{"formula": "SrPdAg₄", "sg": "P6̄m2", "case": "neutral Ag antisite on the Pd site, periodic cell with 36 atoms", "xc": "DFT-PBEsol", "density of states within about 0.4 eV of the Fermi energy [states/eV per atom]": 0.325}
{"formula": "HfTa5Mn6", "sg": "Cmmm", "xc": "optPBE-vdW", "density of states within about 0.4 eV of the Fermi energy [states/eV per atom]": 0.536}
{"formula": "(110)-oriented Fr₃Bi surface", "sg": "Fm3̄m", "case": "film 13.3 angstroms in thickness", "xc": "DFT-HSE06", "remark": "doubtful: the gap is so narrow that the bands may be crossed or inverted", "computed band gap [eV]": 0.09}
{"formula": "Mg₂CdZn₃S₆", "sg": "Cm", "case": "neutral Zn vacancy (site 1 of 3), 48-atom cell, chemical potentials of the pure elements", "xc": "MACE-MPA-0 (machine-learned potential)", "defect formation enthalpy ΔHf [eV]": 3.12}